DFT results

When a two-dimensional (2D) nanosheet of AgPbI₃ in Cmc2₁, no. 36 (1 ML) is calculated with DFT (LDA) (remark: doubtful: it includes the strain energy of another functional's geometry), the formation enthalpy is -0.71 eV atom⁻¹.

We ran DFT (r2SCAN) on Ti₃Pt₂NiSi₃(112̄0) surface in P3m1, no. 156 (4.1 Å thick film) and found that its ionisation energy is 4.12 eV.

When a V_C (q = 0) center (site 3 of 3) in TaNbCN in P3m1, no. 156 (relative to the pure elements, supercell of 48 atoms) is calculated with DFT-PBEsol, the formation energy is 1.18 eV.

When Fe₂IrRh₆(001) surface in C2/m, no. 12 (19.3 Å thick film) is calculated with DFT (r2SCAN), the net magnetic moment μ is 0.90 Bohr magnetons per atom.

When AgCuIn₂TeS₃ in Cm, no. 8 is calculated with PET-MAD-S 1.6 (machine-learned potential), the formation enthalpy is -0.54 eV atom⁻¹.

When InGaSSe in P2/m, no. 10 is calculated with DFT-PBEsol, the bulk modulus is 27 GPa.

When Ru substituting for Bi in Bi2O2Se in I4/mmm (3.85% Ru) is calculated with DFT (r2SCAN), the unit cell dimension a is 3.886 Å, the unit cell dimension c is 12.30 Å, the mean distance between the dopant and its 4 nearest neighbours is 2.326 Å and the atomic volume change ΔΩ/Ω0 is -0.203 %.

We ran DFT (r2SCAN) on Rb2PdO2 in Immm and found that its formation enthalpy is -1.12 eV atom⁻¹.

When a Si_C center in Sc₂CF₂ in P3̄m1, no. 164 (8.33% Si doping) is calculated with HSE06+D3, the calculated largest spacing between adjacent energy levels near the Fermi level is 1.342 eV and the calculated gap between the highest occupied and lowest unoccupied levels is 1.342 eV.

When a Sn_Se center in B1 cadmium selenide (1 in every 16 substituted) is calculated with TM (remark: doubtful: the average over energy may be far from the value at the Fermi level itself, and can even change the other way), the electronic density of states near the Fermi level (within about 0.4 eV) is 0.272 states/eV per atom.

When HfTaB4 in P6/mmm is calculated with rMS-RPBEl (remark: doubtful: it includes the strain energy of another functional's geometry), the formation enthalpy is -0.85 eV atom⁻¹.

When CuIrPt₂Ni₄Al₈ in C2/m, no. 12 is calculated with PET-OMat-S (machine-learned potential), the formation enthalpy is -0.71 eV atom⁻¹.

When a Clᵢ (q = 0) center in CsRbK₂Cl₄ in P2/m, no. 10 (32-site supercell) is calculated with MS-B86bl, the total magnetic moment per cell is 1 Bohr magnetons and the maximum local spin moment is 0.415 Bohr magnetons.

When HfCuGe₂(101) surface in P4/nmm, no. 129 (3.5 Å thick film) is calculated with DFT-PBEsol, the electronic density of states near the Fermi level (within about 0.2 eV) is 0.375 states/eV per atom.

When Sr2Cu4AlGe3 in C222 is calculated with hybrid DFT (HSE06), the electronic density of states near the Fermi level (within about 0.4 eV) is 0.360 states/eV per atom.

When TaNb₃W₅ in Imm2, no. 44 is calculated with r2SCAN-L, the electronic density of states near the Fermi level (within about 0.4 eV) is 0.667 states/eV per atom.

We ran PBEsol+SOC on ZrTiSn in I4/mmm, no. 139 and found that its calculated VBM–CBM gap is 0.00 eV.

We ran vdW-DF-cx+U on Zn substituting for Fe in Sr2FeNbO6 in Fm-3m (1 in 4) (remark: not the ground state; doubtful: the moment doesn't fit the electron count, so bands are partly filled on this k-mesh) and found that its total magnetic moment per cell is 14.11 Bohr magnetons and its maximum local spin moment is 4.174 Bohr magnetons.

When MgSnN2 in I-42d is calculated with DFT-PBEsol, the electron band mass is 0.13 m₀.

We ran r2SCAN+SOC on Mg₄IrCu₂(0001) surface in R3̄m, no. 166 (7.0 Å thick film) and found that its work function φ is 3.30 eV.

When an Au_Ag (q = 0) center in Au₃Ag₂Bi₃ in P6₃/mcm, no. 193 (32-site supercell) is calculated with DFT (r2SCAN), the electronic density of states near the Fermi level (within about 0.4 eV) is 0.373 states/eV per atom.

We ran r2SCAN+D3(BJ)+SOC on a V_C (q = 0) center (next to 4 Hf and 2 Ti) in HfTi₂C₃ in I4/mmm, no. 139 (30-site supercell) and found that its electronic density of states near the Fermi level (within about 0.4 eV) is 0.167 states/eV per atom.

We ran r2SCAN+SOC on a Bᵢ (q = 0) center in Nb₃SiN in Cmcm, no. 63 (30-site supercell) and found that its electronic density of states near the Fermi level (within about 0.4 eV) is 0.445 states/eV per atom.

We ran DFT-PBEsol on Ba₄LaO₅(100) surface in I4, no. 79 (8.5 Å thick film) and found that its electronic density of states near the Fermi level (within about 0.2 eV) is 0.263 states/eV per atom.